Computed values

compound, symmetry, case, functional, remark, result
Si, -, "(Te_Si + Sb_Si) complex, charge 0, spin 1/2, about C3v symmetry, nucleus: Si with 3 Si at 2.33 to 2.34 Å and 1 Te at 2.57 Å, with the most spin, mean of 3 alike", HSE06, the cell is far too small for this state, ∫(ρ↑ − ρ↓) dV over the atom's Voronoi cell 0.090 electrons; net s-electron spin within the atom's projector augmented-wave sphere 0.002 electrons; local p-channel spin population (PAW-sphere projection) 0.030 electrons
clean Ge(100)-p(2×2) surface with asymmetric dimers, -, "C atom (bonded to 2 C and F; one of 2 alike) of intact adsorbed hexafluorobutadiene, adsorbed at a surface density of 0.78 × 10¹⁴ per cm²", PBEsol ΔSCF on r²SCAN+rVV10 geometries, "not checked against measurements; less sure, as electrons probably drifted into a level that the hole pulls down", C 1s CLS vs. gaseous C4F6 (C bonded to 2 C and F) -2.55 eV
hexagonal Ti, #194, "free-standing [2-1-10] nanowire (d = 0.47 nm), 3-atom repeat unit, axial transport at 300 K", RPBE on rescaled r²SCAN geometries, not checked against measurements, "ballistic Landauer conductance 2.56 G₀; ballistic conductance per unit cross-sectional area 1.10 ×10¹⁵ S/m²; ballistic G/A as a fraction of the bulk value 1.77; conductivity ratio σ/σ_bulk assuming equal, constant relaxation times 2.14; percentage of ballistic conductance carried by majority-spin electrons 78 %"
gas-phase dissociation FeCpEt(CO)2⁺ → FeEt(CO)2⁺ + Cp, -, -, ωB97M-V//ωB97X-D3(BJ), not checked against measurements, D(0 K) 2.89 eV
wurtzite AlN with Zn on 8.33% of the cation sites and Ti on 8.33% of the cation sites, -, "(0001) film at -2% biaxial strain, one quasi-random Al40Zn4Ti4N48 cell, uniform polarization reversal through the layered hexagonal structure", PBEsol, the same calculation in r2SCAN+rVV10 missed its lab check; real films switch at far lower fields, "intrinsic switching field from the maximum slope of the energy path, forward 37.4 MV/cm; intrinsic E_c from the steepest slope of the path (backward) 37.1 MV/cm"
amorphous InGaZnO4 with 6.9 OH per nm², -, "band of the umbrella of CH3 bonded to Al (2 modes per cell) at the reacting site before the step O-H* + O-AlMe2* → (O)2AlMe* + CH4 (earlier: AlMe3 monomer binds at O-H and loses Me as CH4), 1.2 nm² cell", r²SCAN+rVV10, "not checked against measurements; one small patch, and a learned potential made the glass; noisy force constants", out-of-plane IR intensity per cell 12 km/mol
a-Ga-Zn-O (cation ratio Ga:Zn = 2:1), -, "O atom (bonded to 3 Ga; 2.82 Å from the defect) at an O vacancy with one H 3.6 Å away (charge -1; as H on metal; the missing O was bonded to 2 Ga and 1 Zn; the metals nearest to the vacant site are Ga at 1.5 Å, Ga at 1.6 Å, Zn at 2.1 Å, Ga at 3.2 Å and Ga at 3.2 Å)", r2SCAN, "not checked against measurements; a learned potential made the glass; metals trap two of the electrons; includes a lasting rearrangement of the glass; without the cell's charged background, about 0.2 eV higher per unit of positive charge; with the core hole its sign may differ", "initial-state contribution to the O 1s binding energy shift from the average over O atoms in the defect-free film 0.59 eV; O 1s binding energy shift without final-state effects, relative to the same atom in the absence of the defect -0.11 eV"
Ni on P's site in free-standing monolayer phosphorene, -, -, HSE06, depends on the cell's size; the carrier is lower when delocalised; such values missed their lab check, E(0/1+) - E_VBM -0.44 eV; E_CBM - E(0/1+) 2.04 eV; CTL (+1/0) w.r.t. vacuum -5.90 eV
"(10-10) face of β-Si3N4, initially adsorbate-free, following HBr uptake of 4.5 molecules/nm²", -, simulation cell with a 1.32 nm² cross-section parallel to the surface, r²SCAN+rVV10, "a rebuilt layer, which a real surface needn't reach; from a provisional projection", "mean H-N ICOHP for added hydrogen bonded to 1 N -8.63 eV; ⟨ICOBI⟩(H–N), added H, CN_N = 1 0.85"
wurtzite ZnO, P63mc, "interstitial Li, charge +1, C3v symmetry", RPBE at r²SCAN's lattice, -, average Li–O bond length over 3 bonds to the defect Li 1.949 Å
Rh(CH2CHCH2)3 adsorbed on NH-precovered Rh(111) with 3.8 NH per nm², -, 1.57 nm² of surface per periodic cell, rev-vdW-DF2, -, net Bader charge of the adsorbate -0.05 e; Δφ on adsorption -0.57 eV
(101) surface of α-cristobalite SiO2 with 4.9 Q³ silanols per nm², -, "reaction O-SiHCl2* + N2O → O-SiCl2(OH)* + N2 (oxidant's insertion; following O-H* + SiHCl3 → O-SiHCl2* + HCl; the grafted Si is bonded to one O of the surface), calculated in a cell of 1.63 square nanometers", transition-state theory on HSE06-D3(BJ)//r²SCAN+rVV10 with a CCSD(T) cluster correction, not checked against measurements, base-10 logarithm of the forward reaction rate constant (s⁻¹) from the adsorbed complex at 300 °C -5.4; base-10 logarithm of the forward reaction rate constant (s⁻¹) from the adsorbed complex at 400 °C -2.7
"GaN(0001) with 75% of a monolayer of Cl, counted per top Ga atom", -, "one impact of a neutral 25 eV Kr atom, perpendicular impact on a slab at 0 K, lateral offsets of 1.42 Å from Cl lying 1.8 Å above the uppermost host atom and 0.16 Å from Ga lying 0.1 Å below it, depth positive below that atom", r²SCAN molecular dynamics, "one trajectory, not a mean", distance from the projectile to the nearest atom at 1.3 fs 3.79 Å; distance from the projectile to the nearest atom at 9.8 fs 3.20 Å; distance from the projectile to the nearest atom at 18.4 fs 2.65 Å; distance from the projectile to the nearest atom at 27.1 fs 2.22 Å; distance from the projectile to the nearest atom at 38.2 fs 2.16 Å; distance from the projectile to the nearest atom at 51.4 fs 2.23 Å
Ru at the Σ3 (112) symmetric tilt boundary with a [1-10] tilt axis in fcc iridium, -, "solute in place of Ir, solute density per area 5.52 nm⁻²", r2SCAN, the solute's site lies off the boundary plane, nearest-neighbour Ru–Ir spacing (minimum) 2.64 Å; shortest ruthenium-ruthenium distance 2.72 Å; ruthenium solute charge by Bader partitioning 0.33 e; normal expansion relative to the clean grain boundary -0.03 Å
aqueous reduction half-cell reaction [TiOCl2(H2O)3] + H⁺ + e⁻ ⇌ [TiCl2(OH)(H2O)3], -, -, r²SCAN-D4/SMD//B3LYP-D4 with no outer waters, the same calculation in ωB97M-V/SMD missed its lab check; the method's mean absolute error on like measurements is 0.26 V; a structure keeps a stray imaginary mode, E° vs SHE -0.33 V
otherwise H-terminated Ge(001)-(2×1), -, "reaction F* + H* → HF(g) (recombinative desorption) at the two atoms of one dimer (Ge-F and Sn-H), cell cross-section 2.56 nm² parallel to the surface", r²SCAN+rVV10, -, "zero-point vibrational energy correction to the barrier height -0.07 eV; zero-point correction to ΔE_rxn, to the separated products 0.02 eV"
rutile GeO2, #136, "Hg_Ge center, charge 0, spin 1, about D2h symmetry, nucleus: Hg with 6 O at 2.06 to 2.08 Å, part of the defect and with the most spin", HSE06, the isotropic part lacks core polarization, ¹⁹⁹Hg hyperfine tensor eigenvalue of smallest absolute value -1302 MHz; ¹⁹⁹Hg hyperfine tensor eigenvalue of intermediate absolute value -1302 MHz; largest-magnitude principal value of the ¹⁹⁹Hg hyperfine tensor -1366 MHz
orthorhombic (Pca2_1) Hf0.5Zr0.5O2(001) ferroelectric capacitor with Ta-terminated TaN(111) electrodes at zero bias, -, "8 cation planes thick, ordered alloy, rock-salt TaN strained to fit the film, abrupt single-domain model, polarization counted from cubic fluorite, with 1/2 O added for each outermost cation at its top interface", LDA on r²SCAN+rVV10 geometries, "not checked against measurements; an electrode reconstructed; such voltages were far off in lab checks, mostly with the wrong sign", built-in potential at zero displacement field (top minus bottom electron barrier) -0.39 V
InP, -, "(Sn_In + P_In) complex, charge +1, atom: In with 4 P at 2.54 to 2.62 Å, 4.1 Å from the defect", PBEsol ΔSCF on r²SCAN geometries, "such values missed their lab check, which had only other elements; one k-point can split like atoms by about 0.3 eV", binding-energy shift of the In 3d photoemission peak from its position in the defect-free material 0.34 eV
TaAl3, I4/mmm, "D022 structure, in tension along [111], other stresses relaxed", r2SCAN, -, true axial stress σ_t under 1% tensile strain 2.73 GPa; true axial stress σ_t under 2.5% tensile strain 6.45 GPa; true axial stress σ_t under 5% tensile strain 11.8 GPa; true axial stress σ_t under 7.5% tensile strain 16.2 GPa; true axial stress σ_t under 10% tensile strain 19.4 GPa; true axial stress σ_t under 12.5% tensile strain 21.2 GPa
Zn2SnO4 (P4122) with 6.25% of the Zn sites occupied by Ti (1.5×10²¹ cm⁻³), -, "periodic supercell, dopant charge state q = 0, site next to 6 O, undoped r2SCAN cell parameters, site point group 2, SOC not included", HSE06 on r²SCAN geometries, not checked against measurements, rigid-band Fermi level above the CBM of the pristine host at the same electron density 1.385 eV; density of states at E_F with the host bands unperturbed and E_F shifted to give the same electron concentration 2.2e+21 per eV per cm³
oxygen vacancy in amorphous indium–aluminum oxide (In:Al atomic ratio 2:1), -, -, r2SCAN, a learned potential made the glass; not checked against measurements, "inter-site standard deviation of the lowest single-step vacancy migration energy, charge +2 0.27 eV"
"the second intermediate in the aqueous cleavage of the Zn-O bond of Zn(OH)(H2O)2-OZn(OH)(H2O)2 (a cluster model of an oxide of In, Ga, Zn or Sn, such as IGZO or ITO) by HF2⁻", -, "3 further explicit waters, etchant at 1 mol/L, a path on which the metal first binds the new group; at this point: with the bond whole and a new group other than water on the metal", ωB97M-V/SMD//B3LYP-D4, -, Zn–O(leaving group) Wiberg bond index 0.18; intrinsic atomic orbital (IAO) charge on the Zn center 1.56 e; intrinsic atomic orbital (IAO) charge of the departing oxygen -1.18 e
"loss of one H atom from adsorbed CH3OH to the Ru(0001) surface, leaving CH2OH* and H*, at a C2H5 precoverage of 5.9 per nm²", -, 1.02 nm² of surface per periodic cell, r²SCAN+rVV10//rev-vdW-DF2, "the same calculation in rev-vdW-DF2 missed its lab check on clean surfaces' barriers; the barrier may be too high, as the path starts above the reactants' lowest state", activation energy from the adsorbed reactant 1.17 eV; reverse barrier referenced to the products adsorbed separately 1.07 eV; saddle-point energy with respect to the gaseous reactant 0.77 eV